Hg5Se4Te in R3m, -3% biaxial strain in the (0001) plane; HSE; calculated energy gap: 0.00 eV
Mg₂Ge₂S₃Se in R-3m; r²SCAN; volume per atom: 19.4 Å³ per atom
molybdenum hexafluoride (MoF₆) in Pnma, +0.75% [001] uniaxial strain; GW (G0W0 from r2SCAN); calculated direct band gap: 7.616 eV
CoAu5Ga2Bi2 in P3m1; LDA; calculated energy gap: 0.00 eV
MnFe₃Te₄ in P-42m; SevenNet-0 (machine-learned potential); lowest zone-center optical phonon frequency (negative if imaginary): 59.43 cm⁻¹
Ag₂CuIn₉ in C2/m; rev-vdW-DF2; electronic DOS in a window of about ±0.4 eV centered on the Fermi energy: 0.381 states/eV per atom
Ni₃SbI₃ in Pm; PET-OMat-S (machine-learned potential); lowest zone-center optical phonon frequency (negative if imaginary): 41.56 cm⁻¹
MgAg2GeSe4 in I-42m; HSE; density: 5.011 g/cc; average nearest-neighbor distance: 2.475 Å; a: 5.828 Å; c-axis lattice parameter: 12.27 Å; ⟨d⟩ from the Se site to its 4 NNs: 2.573 Å
rokühnite (H₄FeO₂Cl₂); B3LYP; highest spin moment of any atom: 3.637 μ_B
NiVO₄ in P2/c; PBEsol+DMFT; calculated energy gap: 0.00 eV
ZrTaV₄ in Cm; PET-OMAD-S (machine-learned potential); volume per atom: 15.2 Å³ per atom
C₁₀H₄F₃NO₂S in P2₁/c, under an applied pressure of 4 GPa; optB88-vdW (remark: doubtful); harmonic average of the effective mass of holes over crystal directions: 4.326 m_e
NiAu₈ in I4/mmm, -2% [100] uniaxial strain; PET-OMat-S (machine-learned potential); volume per atom: 17.1 Å³ per atom
MoNbS₄ in Pmmn; rVV10; volume per atom: 19.3 Å³ per atom
RuCo₂NiAl₂ in P3m1, under an applied pressure of 7.5 GPa; HSE; calculated energy gap: 0.00 eV
Cs₂PdZnBr₆ in I4/mmm; GGA-PBEsol; reflectance at 589 nm: 24.60 %; refractive index at 589 nm: 2.727; extinction coefficient at 589 nm: 0.759; refractive index at 193 nm: 2.248; extinction coefficient at 193 nm: 0.712